Simulation summary

According to GW (G0W0 from r2SCAN), BaSrAg₂P₂ (No. 164) has a calculated bandgap energy of 0.92 eV.